Within DFT (r2SCAN), orthorhombic La₂O₂(O₂) in Immm (T = 300 K) is found to have a lattice thermal conductivity of 8.8 W/(m K), an isotopically pure lattice thermal conductivity of 8.8 W/(m K), a lattice thermal conductivity in 100 nm grains of 6.2 W/(m K), a lattice thermal diffusivity of 4.2 mm²/s, an isochoric heat capacity of 2.11 MJ/(m³ K) and a heat capacity weighted anharmonic linewidth percent of frequency of 5.0.
Within r2SCAN+U, tetragonal Ba₂CoSbO₆ in I4/mmm (T = 600 K) is found to have a lattice thermal conductivity of 2.7 W/(m K), an isotopically pure lattice thermal conductivity of 2.7 W/(m K), a lattice thermal conductivity in 100 nm grains of 2.3 W/(m K), a lattice thermal diffusivity of 0.91 mm²/s, an isochoric heat capacity of 2.94 MJ/(m³ K) and a heat capacity weighted anharmonic linewidth percent of frequency of 5.3.